DFT results

- Ti4SiC2As(11-20) surface in P-6m2, film thickness 6.2 Å: r2SCAN electronic density of states near the Fermi level (within about 0.2 eV) 0.533 states/eV per atom
- FeCoSi in Pnma, (010) surface, 3.7 Å film: HSE06 electronic density of states near the Fermi level (within about 0.2 eV) 0.250 states/eV per atom, spin polarization around the Fermi energy 19.39 %, maximum atom-resolved spin moment 3.109 Bohr magnetons
- La3In2Ge in P-3m1, (10-10) surface, 4.7 Å film: r2SCAN electronic density of states near the Fermi level (within about 0.2 eV) 1.050 states/eV per atom
- AuIn2SnBi(11-20) surface in P3m1, film thickness 4.5 Å: r2SCAN (remark: doubtful) electronic density of states near the Fermi level (within about 0.2 eV) 0.410 states/eV per atom
- In2Se(0001) surface in P63/mmc, film thickness 22.5 Å: r²SCAN-L electronic density of states near the Fermi level (within about 0.2 eV) 0.248 states/eV per atom
- Hf4InC2Sb in P-6m2: PBEsol electronic density of states near the Fermi level (within about 0.2 eV) 0.328 states/eV per atom, polycrystalline shear modulus in the Voigt-Reuss-Hill approximation 83.60 GPa, VRH Young's modulus 210.6 GPa, elastic constant C11 241.3 GPa, elastic constant C12 100.9 GPa, elastic constant C13 91.70 GPa
- Cu2AlTeSe2(1 0 0) surface in Cmc21, film thickness 5.9 Å: PBEsol electronic density of states near the Fermi level (within about 0.2 eV) 0.823 states/eV per atom
- RhCo(1 1 0) surface in P4mm, film thickness 3.7 Å: r2SCAN electronic density of states near the Fermi level (within about 0.2 eV) 0.939 states/eV per atom, spin polarization around the Fermi energy -59.84 %, maximum atom-resolved spin moment 2.180 Bohr magnetons
- BaAu3Ge(1 0 0) surface in I4mm, film thickness 11.9 Å: r²SCAN+SOC electronic density of states near the Fermi level (within about 0.2 eV) 0.385 states/eV per atom
- Mg3Zr4(1 0 1) surface in I4/mmm, film thickness 9.1 Å: PBEsol electronic density of states near the Fermi level (within about 0.2 eV) 1.109 states/eV per atom
- Pt2Se3Te in P2/m, 2D slab, 2L: r2SCAN electronic density of states near the Fermi level (within about 0.2 eV) 0.176 states/eV per atom
- V3W3Mo(0 1 0) surface in P-1, film thickness 12.6 Å: r²SCAN+SOC electronic density of states near the Fermi level (within about 0.2 eV) 0.806 states/eV per atom
- BaFeRhAs2 in I-4m2: mTASK electronic density of states near the Fermi level (within about 0.2 eV) 0.319 states/eV per atom
- Co3Zn(11-20) surface in P-6m2, film thickness 7.5 Å: LDA electronic density of states near the Fermi level (within about 0.2 eV) 1.097 states/eV per atom, maximum atom-resolved spin moment 1.867 Bohr magnetons
- IrRh3, (111)-oriented film, about 11 Å thick, with cobalt in place of the outermost iridium: HSE06 electronic density of states near the Fermi level (within about 0.2 eV) 0.732 states/eV per atom, spin polarization around the Fermi energy -2.87 %, maximum atom-resolved spin moment 2.487 Bohr magnetons
- NiAuSnSb, (11-20)-oriented film, ca. 10 Å thick, in the ordered crystal's own setting, outermost Sn sites occupied by Ge: r2SCAN electronic density of states near the Fermi level (within about 0.2 eV) 0.521 states/eV per atom
- Pt3Ni7 in Pmm2, (110) surface, 6.3 Å film: r2SCAN electronic density of states near the Fermi level (within about 0.2 eV) 0.906 states/eV per atom, spin polarization around the Fermi energy -69.96 %, maximum atom-resolved spin moment 1.101 Bohr magnetons
- Zr4CoPt(1 0 0) surface in I422, film thickness 13.0 Å: LDA electronic density of states near the Fermi level (within about 0.2 eV) 1.242 states/eV per atom
- Mg2In7(10-11) surface in P-31m, film thickness 8.4 Å: r2SCAN (remark: doubtful) electronic density of states near the Fermi level (within about 0.2 eV) 0.386 states/eV per atom
- Hf2TaNi in P4/mmm: r²SCAN+rVV10 electronic density of states near the Fermi level (within about 0.2 eV) 0.697 states/eV per atom, mean Fermi velocity ⟨v_F⟩ 3.189 10⁵ m/s
- Ru3B(1 1 0) surface in Cmcm, film thickness 10.6 Å: optB88-vdW electronic density of states near the Fermi level (within about 0.2 eV) 0.955 states/eV per atom
- Sc2Pt2Ga, (100) film, about 8 Å thick (on the ordered crystal's own axes), with In for the outermost Ga: optB88-vdW electronic density of states near the Fermi level (within about 0.2 eV) 0.729 states/eV per atom
- Mg2Ag2In, (100)-oriented film, ca. 8 Å thick, in the ordered crystal's own setting, outermost Ag sites occupied by Au: PBEsol electronic density of states near the Fermi level (within about 0.2 eV) 0.388 states/eV per atom
- CoPdNi2(11-20) surface in P3m1, film thickness 3.9 Å: PBEsol electronic density of states near the Fermi level (within about 0.2 eV) 1.512 states/eV per atom, spin polarization around the Fermi energy -77.69 %, maximum atom-resolved spin moment 2.013 Bohr magnetons
- Y3AsS2 in P-3m1, (10-10) surface, 3.4 Å film: SOGGA (remark: doubtful) electronic density of states near the Fermi level (within about 0.2 eV) 0.205 states/eV per atom
- Ag4Al5 in P-1, (100) surface, 16.1 Å film: HSE12 electronic density of states near the Fermi level (within about 0.2 eV) 0.212 states/eV per atom
- L10 VIr: r2SCAN electronic density of states near the Fermi level (within about 0.2 eV) 1.035 states/eV per atom, mean Fermi velocity ⟨v_F⟩ 4.553 10⁵ m/s
- Sc2SiSe in Cmcm, (010) surface, 10.4 Å film: r²SCAN+SOC electronic density of states near the Fermi level (within about 0.2 eV) 0.433 states/eV per atom
- Ru2NiCuAl4 in I4mm, (100) surface, 4.0 Å film: PBEsol electronic density of states near the Fermi level (within about 0.2 eV) 0.747 states/eV per atom
- BaPtBi3(0 1 0) surface in Pmn21, film thickness 6.5 Å: r²SCAN+D3(BJ) electronic density of states near the Fermi level (within about 0.2 eV) 0.704 states/eV per atom
- Au6In2Sn in C2/m: HISS electronic density of states near the Fermi level (within about 0.2 eV) 0.254 states/eV per atom
- IrCo in Pnma: HISS electronic density of states near the Fermi level (within about 0.2 eV) 0.375 states/eV per atom, spin polarization around the Fermi energy -28.47 %, maximum atom-resolved spin moment 2.239 Bohr magnetons